Simulation summary

According to DD-PBE0 on HSE06 geometries, the complex formed by a F-for-N substitution and a Mn-for-Ga substitution in wurtzite gallium nitride (space group P6_3mc, no. 186) (charge +1, spin 5/2, about Cs symmetry, nucleus: F with 3 Ga at 2.14 to 2.22 Å and 1 Mn at 2.29 Å, part of the defect, 2.29 Å from the atom with the most spin) has an isotropic part of the fluorine-19 hyperfine coupling of 58.3 MHz, an anisotropic hf coupling A_aniso of ¹⁹F (A∥ = A_iso + 2A_aniso) of 8.63 MHz and an atomic spin population (Voronoi partitioning) of 0.063 electrons.

At the DD-PBE0 on HSE06 geometries level, the complex formed by a F-for-O substitution and a F-for-O substitution in quartz-type germanium dioxide (charge -1, spin 1/2, about C1 symmetry, nucleus: F with 1 Ge at 1.83 Å, part of the defect, 1.83 Å from the atom with the most spin) (remark: this charge is never the stable one) shows an isotropic part of the fluorine-19 hyperfine coupling of -54.7 MHz, an anisotropic hf coupling A_aniso of ¹⁹F (A∥ = A_iso + 2A_aniso) of 24.2 MHz and an atomic spin population (Voronoi partitioning) of 0.011 electrons.

According to r2SCAN on HSE06 geometries, the complex formed by a F-for-O substitution and a H interstitial defect in zircon-type ZrSiO4 (charge -1, spin 1/2, about C1 symmetry, nucleus: F with 1 Si at 1.96 Å, 1 H at 2.03 Å and 2 Zr at 2.25 to 2.30 Å, part of the defect, 2.3 Å from the atom with the most spin) (remark: in a test radical the isotropic part was over 25% off the all-electron value) has an isotropic part of the fluorine-19 hyperfine coupling of 18.4 MHz and an anisotropic hf coupling A_aniso of ¹⁹F (A∥ = A_iso + 2A_aniso) of 15.1 MHz.

According to r2SCAN on HSE06 geometries, the complex formed by a F-for-O substitution and a Sc-for-Hf substitution in ferroelectric orthorhombic hafnium oxide (charge -1, spin 1/2, on the O site with 3 Hf at a mean 2.10 Å, about C1 symmetry, nucleus: F with 1 Sc at 2.14 Å and 2 Hf at 2.18 to 2.32 Å, part of the defect, 2.32 Å from the atom with the most spin) (remark: this charge is never the stable one; the electron may be partly the host's own; in a test radical the isotropic part was over 25% off the all-electron value) has an isotropic part of the fluorine-19 hyperfine coupling of 271 MHz and an anisotropic hf coupling A_aniso of ¹⁹F (A∥ = A_iso + 2A_aniso) of 36.0 MHz.